HSE12s+SOC run on Ru3Al5 (space group #10) finished: volume = 15.1 Å³ per atom
optB86b-vdW run on In2Al2NSb3 (space group R3m) (remark: doubtful: it includes the strain energy of another functional's geometry) finished: energy of formation = 0.09 eV per atom
PBEsol run on ordered Mg0.25Zn0.75Te (space group #215), ε_biax = +1.5% in the (110) plane finished: volume = 29.8 Å³ per atom
r²SCAN run on SnB2TiO6 (space group #148), ε_biax = -1.6% in the (11-20) plane finished: energy relative to the unstrained cell = 4.228 meV/atom, mean in-plane stress, positive in tension = -3.883 GPa